Compound	System	Theory	Remark	Result
amorphous In-Zn oxide (In:Zn = 1:3)	Zn atom (bonded to 5 O; 3.17 Å from the defect) at an O vacancy holding one H (charge +1; as H on metal; the missing O was bonded to 1 In and 3 Zn; nearest metals Zn at 1.7 Å, Zn at 2.2 Å, In at 2.2 Å, Zn at 2.5 Å and Zn at 3.2 Å)	LAK on r2SCAN geometries	such values missed their lab check; a learned potential made the glass	⁶⁷Zn NQCC (C_Q) 17.2 MHz
α-cristobalite SiO2(101) with 2.4 OSiMe3 and 2.4 OH per nm²	band of the antisymmetric Si-O stretch of O bonded to two Si (one mode per cell) at the reacting site after the step O-H* + SiMe3(NMe2) → O-SiMe3* + HNMe2, 1.6 nm² cell	r2SCAN+rVV10	one of several forms of this termination; the product may have lower forms	mean bond length ⟨r⟩ of the stretching bonds 1.624 angstrom; bond-parallel Cartesian force constant k∥ between the two bonded atoms 26.0 eV/Å²
bare NiSi (010) substrate (Pnma axes, b < a, c)	C atom (in C4H9S; bonded to 2 H and 2 C; one of 2 alike) of reacted BuSH (split into C4H9S (on Si) and H (on Si)), coverage 0.89 per nm²	r2SCAN ΔSCF on r2SCAN+rVV10 geometries	not checked against measurements; the thin slab distorts; the surface is metastable, as it has a lower form; other products may be lower; the hole is probably overscreened in this small cell	core-level C 1s binding-energy shift (relative to C bonded to 2 H and 2 C in gaseous BuSH, the higher in binding energy of 2 such, after adding the adsorbate-free surface's work function) -0.97 eV; initial-state part of the C 1s shift (relative to C bonded to 2 H and 2 C in gaseous BuSH, the higher in binding energy of 2 such, after adding the adsorbate-free surface's work function) 0.51 eV; final-state (screening) part of the C 1s shift (relative to C bonded to 2 H and 2 C in gaseous BuSH, the higher in binding energy of 2 such, after adding the adsorbate-free surface's work function) -1.48 eV
Zn2SnO4 (P4122) with W on 12.5% of the Zn sites (3.1×10²¹ cm⁻³)	periodic array of neutral dopants, site beside 6 O, at the undoped r2SCAN lattice, site symmetry 2, no spin-orbit coupling	DFT-r2SCAN	not checked against measurements	doping-induced shift of the lowest majority-spin CBM sublevel -0.193 eV; majority-spin spectral weight of the lowest CBM sublevel 84 %; change in energy on doping of the second-lowest component of the split majority-spin conduction band edge 0.165 eV; share of spectral weight in the second-lowest sublevel of the split CBM, majority spin 14 %